Within GGA-PBEsol, a sheet of InSbSe3 is found to have a formation energy of -0.36 eV/atom. monoclinic yttrium scandium gallium nitride YSc3GaN5 [Cm, monoclinic] was studied in PET-OMAD-S (machine-learned potential), where its formation energy equals -1.60 eV/atom. cubic intermetallic Pt2BeAg [Fm-3m, cubic] was studied in GGA-PBEsol, where its formation energy equals -0.09 eV/atom. Within SevenNet-0 (machine-learned potential), PdCo3Ge2Si2 [Pm] is found to have a formation energy of -0.42 eV/atom.